DFT results

Formula, Space group, System, Theory, Remark, Quadrupole coupling constant e²qQ/h of ⁴³Ca [MHz], Local spin population from Voronoi analysis [electrons]
wurtzite AlN, P63mc, "Ca on Al's site next to Mg on Al's site, charge +1, spin 3/2, about Cs symmetry, nucleus: Ca with 5 N at 2.20 to 2.75 Å, part of the defect, 2.2 Å from the atom with the most spin", DD-PBE0 on HSE06 geometries, a state with opposed spins is lower; the ground state is unsure, 3.94, 0.141